* initially bare Al(110), then modified (added F: 13.3 per nm²), recoil ejection of AlF from the surface, kick along the outward normal to the group AlF as a whole with ligands that it shared with its neighbours, which has 1 Al-Al, 5 Al-F and 1 F-Al bonds to the surface and whose Al lies 2.37 Å below the highest atom, 0.90 nm² cell at 0 K, one trajectory after a recoil of 12.36 eV: r2SCAN molecular dynamics m(AlF) within the atomic spheres at t = 7.68 fs 0.00 μ_B, m(AlF) within the atomic spheres at t = 16.6 fs 0.00 μ_B, m(AlF) within the atomic spheres at t = 27.33 fs 0.26 μ_B, m(AlF) within the atomic spheres at t = 39.33 fs 0.33 μ_B, m(AlF) within the atomic spheres at t = 55.7 fs 0.26 μ_B, m(AlF) within the atomic spheres at t = 76.85 fs 0.24 μ_B